(B, La)-codoped w-AlN with B on 8.33% and La on 8.33% of cation sites (zero stress, single Al₄₀B₄La₄N₄₈ SQS, lowest-energy unconstrained switching path found, 48 f.u. reversed) was studied in r²SCAN+rVV10 (remark: not checked against measurements), where its switching barrier equals 56.2 meV per formula unit. Within harmonic transition-state theory on optB88-vdW//rev-vdW-DF2, CH₂C(OH)CHCO* → CH₂C(O)CHCO* + H* on Rh(100) (remark: the same calculation in rev-vdW-DF2 missed its lab check on barriers) is found to have a log10 of the forward rate constant in s⁻¹ (200 °C) of 9.4, a log10 of the forward rate constant in s⁻¹ (300 °C) of 10.0, a log10 of the forward rate constant in s⁻¹ (400 °C) of 10.5, a log10 of the backward rate constant in s⁻¹ (300 °C, per site at unit coverages) of 4.2 and a log10 of the reaction probability per collision from the gas (300 °C) of 0.0. Within r²SCAN, a Si dangling bond (backed by three Si, a centre of the Pb family) with added O near the interface of SiO2 on Si(001) (model 3) (0.9 Å into the Si from interface 1) (remark: one site in one model; the site was built around H, so may be tight; a lower structure may be missing; the passivant also bonds to other atoms; includes a wider rearrangement of the stack; its rebonding leaves an atom further out short of a bond; not checked against measurements) is found to have a passivation reaction energy (negative if exothermic) exchanging atoms with O2 molecules (Fermi level at mid-gap of Si) of -4.88 eV and a passivation reaction energy (negative if exothermic) from H2O, releasing H2 (Fermi level at mid-gap of Si) of -2.39 eV. Within HISS, aluminum on the nitrogen site in AlN (aluminum nitride) (μ_tot(q = +1) = 3 μB, μ_tot(q = 0) = 2 μB) (remark: this method missed its lab check) is found to have a transition level above valence band (+1/0) of 4.06 eV and a transition level below conduction band (+1/0) of 2.56 eV. a Ga dangling bond (backed by three N) with added Cl near the interface of SiO2 on the polar faces of GaN (0.6 Å into the GaN from interface 1, the Ga face, (0001), of GaN against SiO2) was studied in HISS (remark: one site in one model; a lower structure may be missing; the passivant also bonds to other atoms; the passivant doesn't stay bonded at the defect; the defect moves or rebonds away from this site; the same calculation in HSE06 missed its lab check), where its transition level above valence band of GaN (+2/0) equals 0.26 eV. Within HSE06 on r²SCAN geometries, an In atom (bonded to 5 O; to 6 O without the defect; 2.55 Å from the defect) at an O vacancy holding one H (charge +1; as H on metal; the missing O was bonded to 2 In and 1 Ga; nearest metals Ga at 1.9 Å, In at 1.9 Å, In at 2.5 Å, Ga at 2.9 Å and Zn at 3.0 Å) in amorphous oxide with a metal composition of In:Ga:Zn = 2:3:1 (remark: such values missed their lab check, which had only other elements; a learned potential made the glass) is found to have a quadrupole coupling C_Q of ¹¹⁵In of 248 MHz. Within r²SCAN, an O atom (bonded to 3 In at 2.08 to 2.11 Å) in amorphous In-Zn-O with In:Zn = 5:1 (undefected host, quenched structure no. 4) (remark: such values missed their lab check; a learned potential made the glass) is found to have a quadrupole coupling C_Q of ¹⁷O of 3.85 MHz and a field-gradient asymmetry η of 0.38. a subsurface B interstitial at the Ru(101̄5) stepped surface (B areal density 1.0 nm⁻², energetically preferred site between 2.15 and 4.3 Å deep) was studied in r²SCAN+rVV10 on rescaled rev-vdW-DF2 geometries (remark: the same calculation in rev-vdW-DF2 missed its lab check on pure metals), where its absorption energy (B taken from gaseous BH3 minus 3/2 H2, negative if exothermic) equals -0.05 eV and its energy relative to B on the surface equals 1.90 eV. Be on Al's site in alpha-Al2O3 (R-3c) (charge 0, spin 1/2, about C1 symmetry) was studied in r²SCAN on HSE06 geometries, where its net spin on all the Al atoms equals -0.02 electrons, its net spin on all the Be atoms equals 0.00 electrons and its net spin on all the O atoms equals 1.02 electrons. An ordered monolayer of the carboxylic acid C13H26O2 (R-COOH → RCOO* + ½ H2, R = dodecyl) on bare Ta(110) surface was studied in rev-vdW-DF2 (remark: not checked against measurements; a small difference, which magnifies errors; at one density or more, a carboxylate has bent over, and binds through its carbon too), where its reaction energy per added molecule (on going from 3.72 to 4.35 per nm², negative if favourable) equals -3.1 eV and its reaction energy per added molecule (on going from 4.35 to 5.21 per nm², negative if favourable) equals -3.2 eV. Within B3LYP-D4/C-PCM with no outer waters, [Bi(C₂H₇O₇P₂)(H₂O)₇]²⁺(aq) (dodecahedral, singlet, ligand bound by 1 phosphoryl O, protonated at alcohol O and phosphoryl O ×3; ligand, in any protonation state: 1-hydroxyethane-1,1-diphosphonate) is found to have a highest harmonic wavenumber of 3826 cm-1. Within DD-PBE0 on HSE06 geometries, Al on Si's site next to Zr on Si's site in alpha-quartz SiO2 (P3221) (charge 0, spin 1/2, about C1 symmetry, nucleus: Zr with 4 O at 1.90 to 2.03 Å, part of the defect, 2.03 Å from the atom with the most spin) (remark: HSE06, which gave the structure, may spread the hole too far; the isotropic part is numerically unsure by about 3 MHz; the isotropic part lacks core polarization) is found to have an isotropic ⁹¹Zr hyperfine coupling a of 15.1 MHz. Within G0W0 from r²SCAN + r²SCAN relaxation energies, lead on the aluminum site in rhombohedral lanthanum aluminate (remark: spin-orbit coupling matters here, and is left out; r2SCAN misplaces the host's 4f levels; the host's gap may be too narrow; not converged with the cell's size; not checked against measurements) is found to have a transition level above valence band (+1/-1) of 4.03 eV. Within RPBE//rev-vdW-DF2, SiCl₂OCH(CH₃)₂* → SiClOCH(CH₃)₂* + Cl* on Si/Ti-terminated Ti₅Si₃(0001) (remark: the program warned about an electronic state; further bonds break past the saddle) is found to have an activation barrier from the adsorbed reactant of 0.75 eV. Vacancy-mediated migration of iron in hexagonal WC (tungsten carbide) (P6̄m2, No. 187) (W-site substitutional–vacancy pair, vacancy also on the W site) was studied in r²SCAN (remark: not checked against measurements), where its solute-vacancy binding energy (positive if they attract) equals 0.22 eV. Within ωB97X-D3(BJ), the transition state of the gas-phase oxidative addition Ru(cymene) + CH3OH → RuH(cymene)(CH3O) (singlet path; cymene: p-cymene) is found to have a magnitude of the imaginary frequency of 1115 cm-1, a Ru-C distance (additional bond between the two reactants) of 2.31 Å, a Ru-C Mayer bond order (additional bond between the two reactants) of 0.27, a Ru-H distance (additional bond between the two reactants) of 1.87 Å, a Ru-H Mayer bond order (additional bond between the two reactants) of 0.25 and a total Hirshfeld charge on the first reactant's atoms of 0.09 e. A surface Hf atom (bonded to 6 O, and to O of the adsorbate; 3.0 Å below the adsorbate-free surface's top heavy atom) beside intact adsorbed SO2 on amorphous HfO₂ with 6.7 OH groups/nm² (surface coverage 0.84 nm⁻²) was studied in r²SCAN ΔSCF on r²SCAN+rVV10 geometries (remark: its lab check passed, but had no case like this; one small patch, and a learned potential made the glass; less sure for a transition metal in a compound), where its core-level Hf 4f7/2 binding-energy shift (relative to the substrate's own line) equals 0.39 eV, its initial-state part of the Hf 4f7/2 shift (relative to the substrate's own line) equals 0.29 eV and its final-state (screening) part of the Hf 4f7/2 shift (relative to the substrate's own line) equals 0.10 eV. The reaction Ta-N + HBr → Ta-Br + H-N of one molecule with one Ta-N bond in a-Ta₃N₅ (local geometry of one bond selected for a low transition state: length 2 Å, Ta–N–Ta angles involving it 113° and 137°, 5 N nearest neighbours at the attacked Ta, 3 Ta at the leaving N) was studied in PBE0-D3(BJ) on r²SCAN+rVV10 geometries (remark: a learned potential made the glass; the molecule splits at another bond first; the attacked bond doesn't fully break), where its calculated gap of the cell at Γ (in the product) equals 2.96 eV. Iron on the yttrium site in cubic yttrium oxide (Ia3̄, No. 206) (6-coordinate Y site, mean Y–O bond length 2.28 Å, spin-only moments 4 μB (charge +1) and 5 μB (charge 0)) was studied in DD-r²SCAN, where its transition level above valence band (+1/0) equals 1.22 eV and its transition level below conduction band (+1/0) equals 5.60 eV. A surface Ti atom (bonded to 5 O, and to N of the adsorbate; 0.7 Å below the adsorbate-free surface's top heavy atom) beside intact adsorbed pyridine on bare anatase TiO2(101) (coverage 0.86 per nm²) was studied in r²SCAN+rVV10, where its shortest bond length Ti-O equals 1.84 Å, its longest bond length Ti-O equals 2.04 Å and its bond length Ti-N (to the adsorbate) equals 2.27 Å. Within r²SCAN+rVV10, one Se atom on freestanding graphene with an SW defect (at the penetration transition state) (remark: bonds of the sheet break open; the atom heals the defect) is found to have a distance from the sheet's mid-plane of 0.20 Å, a Bader charge of Se of 0.65 e, a magnetic moment in the PAW sphere of Se of 0.00 μB, a shortest distance from the guest Se to the sheet's C of 1.78 Å, a largest displacement of an atom of the sheet of 3.07 Å and a deformation energy of the sheet of 8.81 eV. S on P's site at the In core of the 90° Shockley partial in InP (F-43m) (Burgers vector 1/6⟨112⟩, line along ⟨110⟩, glide plane (111), core structure: glide set, with the double-period reconstruction, one defect per 16.7 Å of line) was studied in HSE06 on r²SCAN geometries (remark: not checked against measurements), where its most stable charge state (at the core, Fermi level 64% of the way up the gap) equals 1 e and its most stable charge state (in the bulk, Fermi level 64% of the way up the gap) equals 1 e. An O atom (bonded to 1 In, 1 Ga and 1 Zn; 2.03 Å from the defect) at interstitial H (charge +1; as a hydroxyl; nearest metals Zn at 2.5 Å, In at 2.5 Å, In at 2.8 Å, In at 2.9 Å and Ga at 2.9 Å) in amorphous oxide with a metal composition of In:Ga:Zn = 3:1:2 was studied in LAK on r²SCAN geometries (remark: such values missed their lab check; a learned potential made the glass), where its quadrupole coupling C_Q of ¹⁷O equals 3.50 MHz. Within optB88-vdW//rev-vdW-DF2, the reaction Zr(CH3)2Cp2* → Zr(CH3)Cp2* + CH3* on Al-terminated D023-ZrAl3(110) (remark: the same calculation in rev-vdW-DF2 missed its lab check; the barrier may be too low, as DFT didn't follow the whole path; the barrier may be far too high, as the path may not begin at the reactant's lowest pose) is found to have an activation barrier from the adsorbed reactant of 0.60 eV and an energy of the transition state relative to the gas-phase reactant of -0.23 eV. An O vacancy (charge 0; 2.8 Å into the amorphous Al2O3 from the interface; nearest its centre are Al at 1.6 Å, Al at 1.7 Å and Al at 2.2 Å) in a stack of Si(001)–Al₂O₃ interface was studied in PBEsol on HSE06 geometries (remark: atoms' shifts narrowly missed their lab check; one small model of the interface), where its initial-state O 1s binding-energy shift caused by the defect (one atom 3.3 Å from the defect's centre, the 2nd highest in value of 3 sorts there) equals 0.11 eV, its initial-state O 1s binding-energy shift caused by the defect (one atom 3.3 Å from the defect's centre, the highest in value of 3 sorts there) equals 0.22 eV, its initial-state O 1s binding-energy shift caused by the defect (one atom 3.5 Å from the defect's centre, the lower in value of 2 sorts there) equals -0.08 eV, its initial-state O 1s binding-energy shift caused by the defect (one atom 3.5 Å from the defect's centre, the higher in value of 2 sorts there) equals 0.05 eV and its initial-state Al 2p binding-energy shift caused by the defect (one atom 3.5 Å from the defect's centre) equals 0.00 eV. Within RPBE-D3//r²SCAN+rVV10, CF4 adsorbed on fluorinated rutile SnO2(110), with 4.7 terminal F and 4.7 bridging F per nm² (coverage 0.78 per nm², intact) (remark: not checked against measurements; depends on the slab's thickness) is found to have an adsorption energy (negative if bound) of -0.10 eV. Within HSE06 band edges on the r²SCAN+rVV10 line-up, the short-circuited TiN(111)/Pca2_1-ZrO₂(001)/TiN(111) heterostructure with each electrode terminated by its Ti plane (8 cation planes thick, rock-salt TiN strained to fit the film, abrupt single-domain model, polarization counted from cubic fluorite, with 1/2 H added for each outermost cation at its top interface, polarized toward the top interface) (remark: this method missed its lab check) is found to have an electron barrier (interface that the polarization points away from) of 1.32 eV, an electron barrier (interface that the polarization points toward) of 1.06 eV, a hole barrier (interface that the polarization points away from) of 4.23 eV and a hole barrier (interface that the polarization points toward) of 4.49 eV. Within r²SCAN, the hydrogen–silver complex (Hᵢ–Ag_Cd) in CdTe (cadmium telluride) (charge 0, C3v symmetry, atom: the defect's H, with 1 Te and 1 Ag as neighbours) is found to have a single-atom (Einstein) wavenumber (stiffest axis, with all other atoms held) of 1739 cm-1, a single-atom (Einstein) wavenumber (middle axis, with all other atoms held) of 398 cm-1 and a single-atom (Einstein) wavenumber (softest axis, with all other atoms held) of 384 cm-1. Within RPBE, interfacial diffusion of Ti at the Mo(110)/β-Si₃N₄(0001) coincidence interface (15:2 lattice match, 19.5° rotation, strains of 3.6% and 1.5% in Si₃N₄) (remark: the same calculation in r2SCAN missed its lab check; an idealized interface) is found to have a migration barrier of the pair of substitutional Ti and a vacancy on Mo sites (along [-111]) of 3.13 eV, a migration barrier of the pair of substitutional Ti and a vacancy on Mo sites (along [1-12]) of 3.13 eV, a migration barrier of the Ti interstitial or interstitialcy (along [-111]) of 3.56 eV and a migration barrier of the Ti interstitial or interstitialcy (along [1-12]) of 3.42 eV. Co(CO)₄* → Co(CO)₃* + CO* on the Al/Co-terminated CoAl(110) surface with 14.3 preadsorbed Al atoms/nm² (A = 0.91 nm²) was studied in harmonic transition-state theory on optB88-vdW//rev-vdW-DF2 (remark: the same calculation in rev-vdW-DF2 missed its lab check on clean surfaces' barriers; the surface itself rearranges; no saddle was found on the path; may be too fast, as any rise to the separated fragments isn't counted), where its log10 of the forward rate constant in s⁻¹ (200 °C) equals 9.3, its log10 of the forward rate constant in s⁻¹ (300 °C) equals 9.7, its log10 of the forward rate constant in s⁻¹ (400 °C) equals 10.0 and its log10 of the reaction probability per collision from the gas (300 °C) equals 0.0. An ordered monolayer of the phosphonic acid C8H19O3P (R-PO(OH)2 → RPO3H* + H*, R = octyl, H* on a surface anion) on unpassivated (010) face of β-Ga₂O₃ (surface density 4.37 molecules per nm², 3 in each cell) was studied in optB88-vdW on rev-vdW-DF2 geometries (remark: this kind of calculation missed its lab check; such changes were mostly too negative; protons moved, so the layer isn't quite the equation's product), where its change in work function on coating (the step in the vacuum level, with no band bending) equals -1.15 eV. Within HSE06, the vacancy–aluminum complex (V_Mg–Al_Mg) in MgO (magnesium oxide) (charge +1, spin 1, about C2v symmetry, nucleus: Al with 6 O at 1.91 to 2.05 Å, part of the defect, 3.58 Å from the atom with the most spin) (remark: the isotropic part lacks core polarization) is found to have a principal ²⁷Al hyperfine value (smallest in size) of -0.46 MHz, a principal ²⁷Al hyperfine value (middle in size) of -0.95 MHz and a principal ²⁷Al hyperfine value (largest in size) of -1.25 MHz.